At the r2SCAN meta-GGA level, an In atom (bonded to 6 O; to 7 O without the defect; 3.72 Å from the defect) at interstitial H (charge +1; as a hydroxyl; nearest metals Zn at 2.5 Å, Zn at 2.6 Å, In at 2.8 Å, In at 2.8 Å and In at 3.2 Å) in amorphous oxide with a metal composition of In:Ga:Zn = 2:1:2 (remark: such values missed their lab check, which had only other elements; a learned potential made the glass; includes a lasting rearrangement of the glass; the sign means little, as η is near 1) shows a nuclear quadrupole interaction constant C_Q(¹¹⁵In) of 225 MHz and a ηQ of 0.94.

According to LAK on r2SCAN geometries, an In atom (with a share of the trapped electrons; neighbours O at 2.08, 2.10 and 2.23 Å; nearest metal Zn at 2.66 Å; 1.57 Å from the defect) at an O vacancy with one H 3.5 Å away (charge -1; as H on metal; the missing O was bonded to 1 In and 3 Zn; the metals nearest to the vacant site are In at 1.6 Å, In at 1.8 Å, Zn at 2.0 Å, Zn at 3.6 Å and In at 3.9 Å) in a-InGaZnO₄ model prepared by cooling at 270 K/ps (remark: such values missed their lab check, which had only other elements; a learned potential made the glass; metals trap two of the electrons, and in HSE06 such forms are almost never as stable as charge +1; includes a lasting rearrangement of the glass) has a nuclear quadrupole interaction constant C_Q(¹¹⁵In) of 334 MHz and a ηQ of 0.88.

At the r2SCAN meta-GGA level, an In atom (bonded to 5 O; 3.38 Å from the defect) at an O vacancy holding two H (charge 0; as two H on metals; the missing O was bonded to 4 In; nearest metals In at 2.2 Å, In at 2.2 Å, In at 2.2 Å, In at 2.4 Å and In at 3.7 Å) in amorphous In-Ga-O with In:Ga = 3:1 (remark: such values missed their lab check, which had only other elements; a learned potential made the glass) shows a nuclear quadrupole interaction constant C_Q(¹¹⁵In) of 209 MHz and a ηQ of 0.48.

According to LAK on r2SCAN geometries, an In atom (bonded to 5 O; to 6 O without the defect; 2.69 Å from the defect) at an O vacancy holding two H (charge 0; as two H on metals; the missing O was bonded to 3 In and 1 Zn; nearest metals In at 1.7 Å, Zn at 2.3 Å, In at 2.4 Å, In at 2.7 Å and In at 3.6 Å) in amorphous In-Zn oxide (In:Zn = 1:3) (remark: such values missed their lab check, which had only other elements; a learned potential made the glass) has a nuclear quadrupole interaction constant C_Q(¹¹⁵In) of -234 MHz.

At the LAK on r2SCAN geometries level, an In atom (bonded to 5 O; 3.91 Å from the defect) at interstitial H (charge +1; as a hydroxyl; nearest metals Ga at 2.3 Å, Ga at 2.4 Å, Ga at 2.7 Å, Ga at 2.8 Å and In at 2.9 Å) in amorphous In-Ga oxide (In:Ga = 1:1) (remark: such values missed their lab check, which had only other elements; a learned potential made the glass) shows a nuclear quadrupole interaction constant C_Q(¹¹⁵In) of 130 MHz.

According to r2SCAN with semicore states, an In atom (bonded to 5 O at 2.06 to 2.24 Å) in amorphous oxide with a metal composition of In:Ga:Zn = 3:1:1 (defect-free, melt-quenched sample 5) (remark: such values missed their lab check, which had only other elements; a learned potential made the glass) has a nuclear quadrupole interaction constant C_Q(¹¹⁵In) of -196 MHz.

According to HSE06 on r2SCAN geometries, an In atom (bonded to 5 O; 3.94 Å from the defect) at interstitial H (charge +1; as a hydroxyl; nearest metals Ga at 2.3 Å, Ga at 2.4 Å, In at 2.8 Å, Ga at 3.0 Å and Ga at 3.0 Å) in amorphous In-Ga-O with In:Ga = 1:2 (remark: such values missed their lab check, which had only other elements; a learned potential made the glass; the sign means little, as η is near 1) has a nuclear quadrupole interaction constant C_Q(¹¹⁵In) of -279 MHz.

According to HSE06 on r2SCAN geometries, an In atom (bonded to 6 O; 3.91 Å from the defect) at an O vacancy holding two H (charge +2; as one H on metal and a hydroxyl; the missing O was bonded to 4 In; nearest metals In at 2.1 Å, In at 2.3 Å, In at 2.5 Å, In at 2.6 Å and Ga at 3.3 Å) in amorphous In-Ga-Zn oxide (In:Ga:Zn = 4:1:1) (remark: such values missed their lab check, which had only other elements; a learned potential made the glass) has a nuclear quadrupole interaction constant C_Q(¹¹⁵In) of -224 MHz.

At the LAK on r2SCAN geometries level, an In atom (bonded to 5 O at 2.10 to 2.25 Å) in amorphous In-Zn-O with In:Zn = 1:2 (defect-free, melt-quenched sample 4) (remark: such values missed their lab check, which had only other elements; a learned potential made the glass) shows a nuclear quadrupole interaction constant C_Q(¹¹⁵In) of 98 MHz.

According to LAK on r2SCAN geometries, an In atom (bonded to 7 O; to 6 O without the defect; 3.46 Å from the defect) at an O vacancy (charge +2; the missing O was bonded to 1 In, 1 Ga and 1 Zn; nearest metals In at 2.2 Å, Ga at 2.5 Å, Zn at 2.7 Å, Zn at 2.7 Å and In at 3.5 Å) in amorphous oxide with a metal composition of In:Ga:Zn = 3:2:1 (remark: such values missed their lab check, which had only other elements; a learned potential made the glass) has a nuclear quadrupole interaction constant C_Q(¹¹⁵In) of 134 MHz.

At the HSE06 on r2SCAN geometries level, an In atom (bonded to 5 O; 3.16 Å from the defect) at interstitial H (charge -1; as H on metal; nearest metals Zn at 1.7 Å, In at 1.9 Å, Zn at 2.6 Å, In at 3.2 Å and In at 3.3 Å) in amorphous oxide with a metal composition of In:Ga:Zn = 5:1:3 (remark: such values missed their lab check, which had only other elements; a learned potential made the glass; usually not the lowest form at this charge; includes a lasting rearrangement of the glass) shows a nuclear quadrupole interaction constant C_Q(¹¹⁵In) of -256 MHz.

At the LAK on r2SCAN geometries level, an In atom (bonded to 5 O; 2.73 Å from the defect) at an O vacancy holding two H (charge +2; as one H on metal and a hydroxyl; the missing O was bonded to 2 In, 1 Ga and 1 Zn; nearest metals Zn at 2.0 Å, In at 2.2 Å, In at 2.3 Å, Ga at 2.5 Å and In at 3.4 Å) in amorphous oxide with a metal composition of In:Ga:Zn = 1:2:1 (remark: such values missed their lab check, which had only other elements; a learned potential made the glass) shows a nuclear quadrupole interaction constant C_Q(¹¹⁵In) of 91 MHz.

According to HSE06 on r2SCAN geometries, an In atom (bonded to 6 O; 3.99 Å from the defect) at an O vacancy holding one H (charge -1; as H on metal; the missing O was bonded to 4 In; nearest metals In at 1.9 Å, In at 2.0 Å, In at 2.3 Å, In at 2.9 Å and Zn at 3.7 Å) in amorphous In-Zn-O with In:Zn = 5:1 (remark: such values missed their lab check, which had only other elements; a learned potential made the glass; it may ionize in a larger cell; metals trap two of the electrons, and in HSE06 such forms are almost never as stable as charge +1) has a nuclear quadrupole interaction constant C_Q(¹¹⁵In) of 118 MHz.

At the HSE06 on r2SCAN geometries level, an In atom (bonded to 5 O; 3.97 Å from the defect) at interstitial H (charge -1; as H on metal; nearest metals In at 1.9 Å, In at 2.2 Å, Ga at 2.9 Å, Zn at 2.9 Å and In at 3.1 Å) in amorphous oxide with a metal composition of In:Ga:Zn = 10:1:1 (remark: such values missed their lab check, which had only other elements; a learned potential made the glass; usually not the lowest form at this charge) shows a nuclear quadrupole interaction constant C_Q(¹¹⁵In) of -214 MHz.

According to r2SCAN meta-GGA, an In atom (bonded to 6 O; 2.67 Å from the defect) at interstitial H (charge -1; as a hydroxyl; nearest metals Ga at 2.2 Å, Ga at 2.4 Å, In at 2.7 Å, In at 3.0 Å and Ga at 3.2 Å) in amorphous In-Ga-O with In:Ga = 1:5 (remark: such values missed their lab check, which had only other elements; a learned potential made the glass; metals trap two of the electrons, and in HSE06 such forms are almost never as stable as charge +1; includes a lasting rearrangement of the glass) has a nuclear quadrupole interaction constant C_Q(¹¹⁵In) of 173 MHz and a ηQ of 0.77.

At the HSE06 on r2SCAN geometries level, an In atom (bonded to 6 O; 3.85 Å from the defect) at an O vacancy (charge 0; the missing O was bonded to 1 In, 2 Ga and 1 Zn; nearest metals Ga at 1.5 Å, Zn at 1.8 Å, In at 2.3 Å, Ga at 2.8 Å and Zn at 3.1 Å) in amorphous oxide with a metal composition of In:Ga:Zn = 1:4:1 (remark: such values missed their lab check, which had only other elements; a learned potential made the glass) shows a nuclear quadrupole interaction constant C_Q(¹¹⁵In) of -126 MHz.

At the LAK on r2SCAN geometries level, an In atom (bonded to 6 O; 2.63 Å from the defect) at interstitial H (charge +1; as a hydroxyl; nearest metals In at 2.6 Å, In at 2.6 Å, In at 2.6 Å, In at 2.7 Å and In at 2.8 Å) in a-In₂O₃ (remark: such values missed their lab check, which had only other elements; a learned potential made the glass) shows a nuclear quadrupole interaction constant C_Q(¹¹⁵In) of -139 MHz.

At the r2SCAN with semicore states level, an In atom (bonded to 4 O at 2.00 to 2.15 Å) in amorphous In-Zn-O with In:Zn = 2:1 (defect-free, melt-quenched sample 7) (remark: such values missed their lab check, which had only other elements; a learned potential made the glass; the sign means little, as η is near 1) shows a nuclear quadrupole interaction constant C_Q(¹¹⁵In) of -270 MHz.

At the LAK on r2SCAN geometries level, an In atom (bonded to 5 O; 3.89 Å from the defect) at interstitial H (charge -1; as a hydroxyl; nearest metals Zn at 2.6 Å, In at 2.7 Å, Ga at 2.8 Å, Zn at 2.8 Å and In at 2.8 Å) in amorphous oxide with a metal composition of In:Ga:Zn = 5:1:6 (remark: such values missed their lab check, which had only other elements; a learned potential made the glass; it may ionize in a larger cell; metals trap two of the electrons, and in HSE06 such forms are almost never as stable as charge +1) shows a nuclear quadrupole interaction constant C_Q(¹¹⁵In) of 174 MHz.

According to r2SCAN meta-GGA, an In atom (bonded to 6 O; 2.65 Å from the defect) at interstitial H (charge +1; as a hydroxyl; nearest metals Zn at 2.3 Å, Ga at 2.5 Å, Ga at 2.6 Å, In at 2.6 Å and In at 2.9 Å) in amorphous oxide with a metal composition of In:Ga:Zn = 2:1:3 (remark: such values missed their lab check, which had only other elements; a learned potential made the glass) has a nuclear quadrupole interaction constant C_Q(¹¹⁵In) of 213 MHz and a ηQ of 0.23.

At the LAK on r2SCAN geometries level, an In atom (bonded to 5 O; to 4 O without the defect; 3.87 Å from the defect) at an O vacancy (charge +2; the missing O was bonded to 1 In and 2 Ga; nearest metals Ga at 1.9 Å, Ga at 2.3 Å, In at 2.5 Å, In at 3.0 Å and Ga at 3.2 Å) in amorphous oxide with a metal composition of In:Ga:Zn = 2:3:1 (remark: such values missed their lab check, which had only other elements; a learned potential made the glass) shows a nuclear quadrupole interaction constant C_Q(¹¹⁵In) of -184 MHz.

At the r2SCAN meta-GGA level, an In atom (bonded to 5 O; 3.09 Å from the defect) at interstitial H (charge -1; as H on metal; nearest metals In at 1.8 Å, Zn at 2.6 Å, In at 3.1 Å, Zn at 3.1 Å and Zn at 3.1 Å) in amorphous In-Zn oxide (In:Zn = 1:1) (remark: such values missed their lab check, which had only other elements; a learned potential made the glass; usually not the lowest form at this charge) shows a nuclear quadrupole interaction constant C_Q(¹¹⁵In) of 214 MHz and a ηQ of 0.72.

At the r2SCAN meta-GGA level, an In atom (bonded to 6 O; 3.58 Å from the defect) at interstitial H (charge -1; as H on metal; nearest metals In at 2.0 Å, In at 2.0 Å, Ga at 3.0 Å, Ga at 3.2 Å and In at 3.5 Å) in amorphous In-Ga-O with In:Ga = 2:1 (remark: such values missed their lab check, which had only other elements; a learned potential made the glass; usually not the lowest form at this charge; includes a lasting rearrangement of the glass) shows a nuclear quadrupole interaction constant C_Q(¹¹⁵In) of 166 MHz and a ηQ of 0.29.

According to r2SCAN meta-GGA, an In atom (with a share of the trapped electrons; neighbours O at 2.13, 2.23, 2.25 and 2.27 Å; nearest metal Zn at 2.78 Å; 1.54 Å from the defect) at an O vacancy with one H 2.2 Å away (charge -1; as H on metal; the missing O was bonded to 2 In and 2 Ga; the metals nearest to the vacant site are In at 1.5 Å, Zn at 1.7 Å, In at 2.3 Å, Ga at 2.8 Å and Ga at 3.7 Å) in amorphous oxide with a metal composition of In:Ga:Zn = 4:2:3 (remark: such values missed their lab check, which had only other elements; a learned potential made the glass; metals trap two of the electrons, and in HSE06 such forms are almost never as stable as charge +1) has a nuclear quadrupole interaction constant C_Q(¹¹⁵In) of 243 MHz and a ηQ of 0.15.